Simulation summary

isolated slab with 6 metal-atom layers built from bulk P21/c ZrO₂ in the (1̄11) orientation, with 2 H2O taken up on each face, doped with 1 La for Zr and 1 interstitial H per 44 Å² cell, dopants in the outermost cation layer by LDA on r2SCAN+rVV10 geometries (remark: not checked against measurements; sensitive to the arrangement of H) => Δ(E_vac,near − E_vac,far) on doping (faces near to and far from the dopants) -0.61 eV
the reaction N2H4* + I* → NH2NH* + HI* on N-terminated ε-TaN(10-11) by rev-vdW-DF2 (remark: this method missed its lab check) => E_a relative to separately adsorbed reactants 1.59 eV
amorphous In-Zn oxide (In:Zn = 2:1), Zn atom (bonded to 4 O; 2.34 Å from the defect) at an O vacancy with one H 3.7 Å away (charge -1; as H on metal; the missing O was bonded to 1 In and 2 Zn; the metals nearest to the vacant site are Zn at 1.7 Å, In at 1.8 Å, Zn at 1.8 Å, Zn at 3.0 Å and In at 3.4 Å) by r2SCAN (remark: not checked against measurements; a learned potential made the glass; it may ionize in a larger cell; metals trap two of the electrons, and in HSE06 such forms are almost never as stable as charge +1; without the cell's charged background, about 0.2 eV higher per unit of positive charge; with the core hole its sign may differ) => ΔE_B(Zn 1s, initial state) with respect to the pristine-film Zn average 0.31 eV, initial-state contribution to the Zn 1s binding energy shift, referenced to the same atom with no defect present 0.06 eV
HN(CH3)2 on the bare (110) surface of RuO₂, 0.85 intact molecules per nm² by r2SCAN+rVV10 (remark: the slab's magnetism is unchecked; the slab's magnetism is probably much exaggerated) => E_def(surface) 0.11 eV, deformation energy of the adsorbate 0.05 eV, adsorbate-surface interaction energy E_int at the adsorbed geometry -2.53 eV, adsorption energy contribution from nonlocal vdW correlation -0.40 eV
the reaction BH2N(C(CH3)(NCH3))(CH3)* → BHN(C(CH3)(NCH3))(CH3)* + H* on Ru(10-15) by RPBE//rev-vdW-DF2 (remark: a lower, chelated state may have been missed) => barrier height from the adsorbed reactant to the transition state 0.14 eV
bare wurtzite ZnO(101̄0), ordered monolayer of the phosphonic acid C6H6F9O3P (R-PO(OH)2 → RPO3H* + H*, R = 1H,1H,2H,2H-perfluorohexyl, H* on a surface anion), 2.39 molecules/nm², 2 per cell by rev-vdW-DF2 (remark: not checked against measurements) => ΔE_rxn per molecule (vs uncoated surface + gas, negative if favourable) -3.69 eV, energy change per unit area on reaction of the gas with the uncoated surface (negative if energy is released) -8.8 eV/nm²
Ta₂N [P3̄1m, trigonal], interstitial vanadium by r2SCAN (remark: not checked against measurements) => E_sol(V) vs. bulk V 6.51 eV
Co substituting for Sc at the coincidence interface of Al3Sc(111) with N-terminated TiN(111), substituting on the most open Sc site, one solute atom per 0.87 nm², matched at 1:4 surface cells, rotated by 0°, TiN strained by -3.4% and -3.4% by r2SCAN (remark: not checked against measurements; an idealized interface, with no sites tried inside the TiN) => ΔE_seg from a substitutional site in bulk Al₃Sc (negative = attractive) -0.39 eV
bare Cu(110) surface, C atom (in C2H5Zn; bonded to 2 H, C and Zn) of the adsorbed product of the step ZnEt2 → ZnEt* + Et*, areal coverage of 0.93 per square nanometer by r2SCAN+rVV10 (remark: the product may have lower forms) => interatomic distance between bonded C and H atoms 1.09 Å, length of the C–C bond 1.53 Å, interatomic distance between bonded C and Zn atoms 1.97 Å, Δz above the uppermost heavy atom of the adsorbate-free surface 3.3 Å
(2×2) reconstruction of clean InAs(111)B, reaction Ga(C2H5)3(g) → Ga(C2H5)2* + C2H5* (dissociative adsorption) at two atoms of one trimer (bare As and bare As), cell cross-section 1.92 nm² parallel to the surface by r2SCAN+rVV10 (remark: this method missed its lab check on barriers) => barrier height referenced to the adsorbed state 1.38 eV, E_TS relative to separated reactants 0.48 eV, overall reaction barrier, maximum energy rise from any state to a subsequent state 1.38 eV
amorphous La2O3, reaction La-O + H2O → La-OH + H-O of one molecule with one La-O bond, at the bond with the lowest transition state found by r2SCAN+rVV10 (remark: barely checked against measurements; a learned potential made the glass; probably about 0.2 eV too low, to judge by coupled cluster on molecules; the search is unsure in glasses with a metal; the molecule may have easier ways to react; the attacked bond doesn't fully break) => ΔE‡ relative to the molecule's lowest minimum beside the bond 0.04 eV
Mo(CO)₆ on the Si-terminated (110) surface of Mo₅Si₃ by optB88-vdW//rev-vdW-DF2 (remark: the same calculation in rev-vdW-DF2 missed its lab check on binding energies) => adsorption free energy in the harmonic approximation at 200 °C and 10 Pa 0.75 eV, adsorption free energy in the harmonic approximation at 300 °C and 10 Pa 0.99 eV, adsorption free energy in the harmonic approximation at 400 °C and 10 Pa 1.23 eV
HfB2 [P6/mmm], Y migration by the vacancy mechanism, on Hf's site, paired with a vacancy of Hf, rich limits set by the pure elements or spontaneous vacancies, ignoring other compounds by PBEsol on r2SCAN geometries (remark: the same calculation in r2SCAN missed its lab check; may not be converged with the cell's size; diffusion in real samples may be far faster) => activation energy for diffusion including vacancy formation in the hafnium-rich limit 11.90 eV, activation energy for diffusion including vacancy formation in the boron-rich limit 8.66 eV
NiSi [Pnma], La migration by the vacancy mechanism, on Si's site, paired with a vacancy of Si, axes b < a < c, rich limits set by the pure elements or spontaneous vacancies, ignoring other compounds by r2SCAN (remark: this method missed its lab check; may not be converged with the cell's size; an upper bound; diffusion in real samples may be far faster) => activation energy for diffusion including vacancy formation in the nickel-rich limit 0.20 eV, activation energy for diffusion including vacancy formation in the silicon-rich limit 1.14 eV
gaseous GaCpCl2, name: dichloro(cyclopentadienyl)gallium by binary-encounter-Bethe (BEB) theory on G0W0 levels//ωB97X-D3(BJ) (remark: not checked against measurements) => incident electron energy at maximum ionization cross section 72 eV
α-Al₂O₃ [R3̄c, rhombohedral], pair made of a C dopant on an O site and a Ga dopant on an Al site (C(O)–Ga(Al)), q = -1, S = 1/2, approximately C1 symmetry by r2SCAN on HSE06 geometries => total aluminum spin population 0.08 electrons, total carbon spin population 0.74 electrons, total gallium spin population 0.01 electrons, total oxygen spin population 0.17 electrons
NbC [Fm-3m], Ge migration by the vacancy mechanism, on Nb's site, paired with a vacancy of Nb by r2SCAN (remark: not checked against measurements) => solute–vacancy binding enthalpy at 0 K (positive when the pair is bound) 0.01 eV
CH₃O adsorbed on Br-precovered Mo(321) with 6.3 Br atoms per nm², 1.11 nm² of surface per periodic cell by optB88-vdW//rev-vdW-DF2 (remark: the same calculation in rev-vdW-DF2 missed its lab check on clean surfaces) => formation energy taking CH₄(g), H₂O(g) and H₂(g) as reference states -0.41 eV, change in adsorption energy relative to the clean surface (positive = weaker binding) 0.51 eV
bare Si(100) p(2×2) surface with tilted dimers, C atom (in C5H5; bonded to H and 2 C; C-C 1.36 to 1.47 Å; one of 2 alike) of the adsorbed product of the step MgCp2 → Mg(C5H5)* + C5H5*, areal coverage of 0.85 per square nanometer by PBEsol ΔSCF on r2SCAN+rVV10 geometries (remark: its lab check passed, but had no case like this; the product may have lower forms; less sure, as electrons probably drifted into a level that the hole pulls down) => BE(C 1s) relative to E_vac of the surface prior to adsorption (single-line experimental calibration) 289.55 eV
low-cristobalite SiO₂ (101) facet terminated by single silanols at 4.9/nm², C atom (in C10H10LaO3; bonded to H and 2 C; C-C 1.38 to 1.42 Å) of the adsorbed product of the step O-La(C5H5)2* + O3 → O-La(C5H5)(C5H5O3)* (earlier: LaCp3 binds at O-H and loses Cp as CpH), areal coverage of 0.61 per square nanometer by r2SCAN ΔSCF on r2SCAN+rVV10 geometries (remark: not checked against measurements; the product may have lower forms) => initial-state part of the C 1s shift (relative to C bonded to H, 2 C and La in gaseous LaCp3) 0.75 eV
Mg at the coincidence interface of Ru(0001) with Ta-terminated WC-type TaN(0001), substituting on the most open Ru site, one solute atom per 1.01 nm², matched at 16:13 surface cells, rotated by 13.9°, TaN strained by 2.2% and 2.2% by r2SCAN (remark: not checked against measurements; an idealized interface, with no sites tried inside the TaN) => energy of the segregated solute minus that of the solute on a substitutional site in bulk Ru -0.27 eV
amorphous In₂O₃, O atom (neighbours In at 2.10 Å (which has 6 O), In at 2.15 Å (6 O), In at 2.18 Å (5 O), In at 2.45 Å (6 O); 2.57 Å from the defect) at interstitial H (charge -1; as H on metal; nearest metals In at 1.9 Å, In at 2.0 Å, In at 2.8 Å, In at 3.3 Å and In at 3.6 Å) by HSE06 on r2SCAN geometries (remark: such values missed their lab check; a learned potential made the glass; usually not the lowest form at this charge) => NQCC C_Q for ¹⁷O 3.42 MHz, quadrupolar asymmetry parameter η_Q 0.71
ZrSiO4 [I41/amd], Mn on Si's site, with the pure elements as reservoirs by rev-vdW-DF2 with HSE06 band edges (remark: not checked against measurements) => formation energy with the Fermi level at midgap 4.50 eV, stable charge state q at midgap E_F 0.00 e
Ni₂Si [Pnma, orthorhombic], isolated [100] nanowire with a diameter of 0.81 nm, made, 24-atom Ni₁₆Si₈ repeat unit, axial transport at 300 K by RPBE on rescaled r2SCAN geometries (remark: not checked against measurements; partly reconstructed from the ideal cut; very sensitive to the Fermi level) => ballistic conductance for a Fermi level shift of -0.2 eV 3.19 G₀, ballistic conductance for a Fermi level shift of -0.1 eV 3.47 G₀, ballistic conductance for a Fermi level shift of +0.1 eV 4.02 G₀, ballistic conductance for a Fermi level shift of +0.2 eV 5.47 G₀
CuScP₂Se₆ monolayer, CuInP₂S₆ structure type, up-polarized, optimized from a polar initial structure by r2SCAN+rVV10 (remark: not checked against measurements; another form is lower than the polar one) => valence band maximum at the Γ point with respect to the top-surface vacuum level -5.729 eV, energy of the conduction band bottom at K with the top-side vacuum level set to zero -4.050 eV
β-Si₃N₄, pair made of a C dopant on a Si site and a Ti dopant on a Si site (C(Si)–Ti(Si)), total magnetic moment 0 μB for q = 0 and 1 μB for q = -1, metastable configuration at q = 0 by DD-r2SCAN (remark: such values missed their lab check) => emission linewidth at 0 K for electron capture by the 0 charge state 0.60 eV, free-to-bound emission linewidth at 0 K (hole capture in charge state -1) 0.58 eV
TiN(100), initially bare, with N swapped for 2 O at 11.2 nm⁻², recoil ejection of Ti from the surface, Ti atom 0.44 Å below the topmost atom, with 5 Ti-O bonds to the surface, recoil along the outward surface normal, 0.71 nm² cell, 0 K by r2SCAN molecular dynamics (remark: not checked against measurements; the free atom's calculated spin isn't the real one's; from the kinematics of one elastic head-on hit from behind, so not a sputtering threshold) => E_min for He ions to deliver the threshold recoil 39.7 eV, E_min for Ne ions to deliver the threshold recoil 13.5 eV, E_min for Ar ions to deliver the threshold recoil 11.4 eV, E_min for Kr ions to deliver the threshold recoil 12.2 eV, E_min for Xe ions to deliver the threshold recoil 14.4 eV, electron energy E_e required to produce the threshold recoil in a head-on elastic collision 205 keV
Ga-Zn-O in the amorphous phase (Ga:Zn at. ratio 1:1), Ga atom (bonded to 4 O; to 5 O without the defect; 2.23 Å from the defect) at an O vacancy (charge +2; the missing O was bonded to 1 Ga and 3 Zn; nearest metals Ga at 2.2 Å, Zn at 2.7 Å, Zn at 2.8 Å, Zn at 2.8 Å and Zn at 3.1 Å) by r2SCAN (remark: such values missed their lab check; a learned potential made the glass; includes a lasting rearrangement of the glass) => quadrupole interaction constant C_Q of the ⁷¹Ga nucleus 19.3 MHz, quadrupolar asymmetry parameter η_Q 0.32
3C-SiC, pair made of a B dopant on a C site and an O dopant on a C site (B(C)–O(C)), 3C polytype, charge +1, Cs symmetry, atom: the defect's B, with 4 Si as neighbours by r2SCAN => largest eigenvalue of the on-site force-constant matrix (all other atoms held fixed) 31.1 eV/Å², on-site force constant along the intermediate principal axis (all other atoms fixed) 27.4 eV/Å², on-site IFC (softest axis, other atoms fixed) 21.5 eV/Å²
extra Cs atom in porous organosilicate dielectric (SiCOH) with 2 CH3 : 3 Si, total charge +1, E_F halfway between the band edges, sample mean over cells with the metal at each cell's lowest-energy site by PBEsol on r2SCAN geometries (remark: not checked against measurements; the glass is a bond-switching model) => E_sol vs. bulk Cs -1.82 eV, solution energy (atomic Cs reference) -2.59 eV
BN [F-43m], Cr on B's site, charge -1, spin 2, about Cs symmetry, nucleus: B with 4 N at 1.51 to 1.59 Å, 2.58 Å from the atom with the most spin, mean of 4 alike by r2SCAN on HSE06 geometries (remark: in a test radical the isotropic part was over 25% off the all-electron value) => isotropic component of the boron-11 hyperfine interaction 3.40 MHz, dipolar hyperfine coupling T of ¹¹B (A∥ = a_iso + 2T) 1.21 MHz
gas-phase reaction V(SiH3)Cl3 → VCl3 + SiH3 by a collision-limit estimate on PBE0-D3(BJ) (remark: not checked against measurements) => log10(k∞,max/s⁻¹) at 200 °C 3.8, log10(k∞,max/s⁻¹) at 300 °C 6.3, log10(k∞,max/s⁻¹) at 400 °C 8.0